Simulation summary

## β-Si3N4(10-10) with 4.5 NH2 and 4.5 NH per nm², after Br-for-NH2 exchange at 0.8 per nm², reaction NH2(surface) + HBr(g) → Br(surface) + NH3(g), 1.32 nm² supercell
RPBE//r2SCAN+rVV10 results
remark: not checked against measurements
mean reaction energy (from zero up to this coverage): -0.20 eV

## C54-type TiSi2(001), clean and reconstructed, after N adsorption at 15.3 nm⁻², reaction N(g) → N(surface), 1.57 nm² supercell
rev-vdW-DF2//r2SCAN+rVV10 results
remark: not checked against measurements; a rebuilt layer, which a real surface needn't reach
mean reaction energy (from zero up to this coverage): -6.68 eV

## S-covered W(110) at a coverage of 14.2 S atoms/nm², starting from the clean surface, reaction 1/2 S2(g) → S(surface), 0.85 nm² supercell
rev-vdW-DF2//r2SCAN+rVV10 results
remark: r2SCAN+rVV10 missed its lab check; a rebuilt layer, which a real surface needn't reach
mean reaction energy (from zero up to this coverage): -2.54 eV
mean reaction energy (from 10.6 per nm² up to this coverage): -0.60 eV

## O-covered ZrN(100) at a coverage of 1.2 O atoms/nm², starting from the clean surface, reaction O(g) → O(surface), 0.84 nm² supercell
r2SCAN+rVV10 results
remark: not checked against measurements; a rebuilt layer, which a real surface needn't reach
mean reaction energy (from zero up to this coverage): -6.47 eV

## initially bare Nb(110), after adsorbing 9.8 S per nm², reaction H2S(g) → S(surface) + H2(g), 0.92 nm² cell
rev-vdW-DF2//r2SCAN+rVV10 results
remark: r2SCAN+rVV10 missed its lab check; a rebuilt layer, which a real surface needn't reach
mean reaction energy (from zero up to this coverage): -2.75 eV

## initially bare Rh(111), after adsorbing 4.0 O per nm², reaction 1/2 O2(g) → O(surface), 0.75 nm² cell
RPBE//r2SCAN+rVV10 results
remark: r2SCAN+rVV10 missed its lab check; r2SCAN+rVV10's magnetism here may be an artefact
mean reaction energy (from zero up to this coverage): -1.71 eV
mean reaction energy (from 1.3 per nm² up to this coverage): -1.69 eV

## F-exchanged Si(100)-(2×1):Br (one Br per dimer atom) with 6.8 Br per nm² converted to F, reaction Br(surface) + 1/2 F2(g) → F(surface) + 1/2 Br2(g), 1.18 nm² supercell
r2SCAN+rVV10 results
remark: this method missed its lab check on metals
mean reaction energy (from zero up to this coverage): -2.41 eV

## Br-covered Al(100) at a coverage of 12.6 Br atoms/nm², starting from the clean surface, reaction 1/2 Br2(g) → Br(surface), 1.27 nm² supercell
r2SCAN+rVV10 results
remark: this method missed its lab check; a rebuilt layer, which a real surface needn't reach
mean reaction energy (from zero up to this coverage): -1.95 eV
mean reaction energy (from 9.4 per nm² up to this coverage): -1.84 eV

## H-terminated 4H-SiC(000-1) (one H per top C atom) after adsorption of 2.0 HF per nm², reaction HF(g) → HF(surface, split or whole), 0.98 nm² supercell
(RPA+rSE)@PBEsol//r2SCAN+rVV10 results
remark: r2SCAN+rVV10 missed its lab check on metals; a rebuilt layer, which a real surface needn't reach; on the hexagonally stacked one of this polytype's two terraces
mean reaction energy (from zero up to this coverage): -0.90 eV

## initially bare Ag(111), after adsorbing 3.5 Br per nm², reaction Br(g) → Br(surface), 0.86 nm² cell
r2SCAN+rVV10 results
remark: this method missed its lab check
mean reaction energy (from zero up to this coverage): -3.14 eV

## O-covered Ir(100) at a coverage of 27.2 O atoms/nm², starting from the clean surface, reaction O(g) → O(surface), 1.18 nm² supercell
rev-vdW-DF2//r2SCAN+rVV10 results
remark: r2SCAN+rVV10 missed its lab check; a rebuilt layer, which a real surface needn't reach
mean reaction energy (from zero up to this coverage): -4.41 eV

## initially bare amorphous Al2O3 surface after substitution of 2 Cl for each of 5.4 O atoms per nm², reaction O(surface) + 2 HCl(g) → 2 Cl(surface) + H2O(g), 1.11 nm² supercell
r2SCAN+rVV10 results
remark: not checked against measurements; a rebuilt layer, which a real surface needn't reach; one patch of a glass that a learned potential made
mean reaction energy (from 2.7 per nm² up to this coverage): -0.20 eV

## tetragonal SrTiO3(001) (TiO2 termination), clean at the outset, after O→F exchange of 5.0 O per nm² with 2 F per O removed, reaction O(surface) + F2(g) → 2 F(surface) + 1/2 O2(g), 1.21 nm² supercell
rev-vdW-DF2//r2SCAN+rVV10 results
remark: not checked against measurements; a rebuilt layer, which a real surface needn't reach; the slab may be too thin
mean reaction energy (from zero up to this coverage): -5.17 eV

## Ge(111):H, one H on each top Ge atom, after substituting Cl for 7.2 H per nm², reaction H(surface) + 1/2 Cl2(g) → Cl(surface) + 1/2 H2(g), 1.25 nm² supercell
r2SCAN+rVV10 results
remark: this method missed its lab check on metals
mean reaction energy (from zero up to this coverage): -1.59 eV

## Cl-covered Ru(10-10) at a coverage of 6.5 Cl atoms/nm², starting from the clean surface, reaction 1/2 Cl2(g) → Cl(surface), 0.92 nm² supercell
rev-vdW-DF2//r2SCAN+rVV10 results
remark: r2SCAN+rVV10 missed its lab check; r2SCAN+rVV10's magnetism here may be an artefact
mean reaction energy (from zero up to this coverage): -2.46 eV
mean reaction energy (from 4.4 per nm² up to this coverage): -2.09 eV

## S-covered Cu(100) at a coverage of 7.9 S atoms/nm², starting from the clean surface, reaction H2S(g) → S(surface) + H2(g), 1.01 nm² supercell
RPBE//r2SCAN+rVV10 results
remark: r2SCAN+rVV10 missed its lab check
mean reaction energy (from zero up to this coverage): -0.66 eV

## Cu2O(111) from a bare start, with 7.3 O per nm² substituted, each by 2 Cl, reaction O(surface) + 2 HCl(g) → 2 Cl(surface) + H2O(g), 1.24 nm² supercell
r2SCAN+rVV10 results
remark: not checked against measurements; a rebuilt layer, which a real surface needn't reach
mean reaction energy (from zero up to this coverage): -1.96 eV
mean reaction energy (from 4.8 per nm² up to this coverage): -1.22 eV

## initially bare HfN(100), after adsorbing 1.2 F per nm², reaction HF(g) → F(surface) + 1/2 H2(g), 0.81 nm² cell
r2SCAN+rVV10 results
remark: not checked against measurements
mean reaction energy (from zero up to this coverage): -2.75 eV

## NH2/NH3-terminated GaN(0001) (3:1, one ligand on every top Ga) after HCl adsorption at 5.7 nm⁻², reaction HCl(g) → HCl(surface, split or whole), 1.05 nm² supercell
rev-vdW-DF2//r2SCAN+rVV10 results
remark: not checked against measurements; a rebuilt layer, which a real surface needn't reach; the polar slab has an unscreened field
mean reaction energy (from zero up to this coverage): -1.50 eV
mean reaction energy (from 3.8 per nm² up to this coverage): -1.67 eV

## Br-covered Mo(100) at a coverage of 2.5 Br atoms/nm², starting from the clean surface, reaction HBr(g) → Br(surface) + 1/2 H2(g), 0.79 nm² supercell
r2SCAN+rVV10 results
remark: this method missed its lab check; r2SCAN+rVV10's magnetism here may be an artefact
mean reaction energy (from zero up to this coverage): -2.76 eV

## initially bare rutile GeO2(110), after replacing 5.6 O per nm² by 2 Br each, reaction O(surface) + 2 HBr(g) → 2 Br(surface) + H2O(g), 1.07 nm² cell
rev-vdW-DF2//r2SCAN+rVV10 results
remark: not checked against measurements; a rebuilt layer, which a real surface needn't reach; sensitive to the slab's thickness
mean reaction energy (from zero up to this coverage): -0.86 eV
mean reaction energy (from 3.7 per nm² up to this coverage): -1.30 eV

## initially clean wurtzite ZnO(10-10) surface after adsorption of 8.9 H atoms per nm², reaction 1/2 H2(g) → H(surface), 1.34 nm² supercell
r2SCAN+rVV10 results
remark: not checked against measurements
mean reaction energy (from 6.0 per nm² up to this coverage): -0.27 eV

## initially bare Pd(111), after adsorbing 11.4 Cl per nm², reaction Cl(g) → Cl(surface), 0.79 nm² cell
rev-vdW-DF2//r2SCAN+rVV10 results
remark: r2SCAN+rVV10 missed its lab check; a rebuilt layer, which a real surface needn't reach; its electronic state is in doubt; r2SCAN+rVV10's magnetism here may be an artefact
mean reaction energy (from zero up to this coverage): -2.67 eV

## clean CoSi2(111) (Si-Co-Si trilayer at the surface) after uptake of 3.6 O/nm², reaction H2O(g) → O(surface) + H2(g), 1.10 nm² supercell
RPBE//r2SCAN+rVV10 results
remark: not checked against measurements; a rebuilt layer, which a real surface needn't reach
mean reaction energy (from zero up to this coverage): -0.76 eV